Calculated properties

We ran DD-r2SCANH on beta-bismuth tetratitanate (+2% (001) biaxial strain) and found that its computed band gap is 3.9 eV. In the lab, unstrained Bi2Ti4O11 (monoclinic, C2/c) shows an optical gap of 3.24 eV (powder, UV-Vis diffuse reflectance).

We ran PET-OMat-S+D3(BJ) (machine-learned potential) on cubic ordered SrTe$_{0.25}$S$_{0.75}$ [Pm$\bar{3}$m, no. 221] and found that its mean lattice thermal conductivity at 300 K is 5.009 W/(m K) and its mean lattice thermal conductivity at 300 K with a single isotope of each element is 5.061 W/(m K).

We ran DFT (PBEsol) on Al2NP [Pmn21] and found that its shear modulus (Hill average) is 51.33 GPa, its Young's modulus (Hill average) is 134.7 GPa, its Poisson's ratio (Hill average) is 0.312, its Vickers hardness (empirical estimate) is 7.751 GPa, its longitudinal speed of sound in a polycrystal is 8.157 km/s and its transverse speed of sound in a polycrystal is 4.267 km/s.

We ran DFT (LDA) on Ag3BiS4 [C2/m] and found that its density of states within about 0.2 eV of the Fermi level is 0.378 states/eV per atom.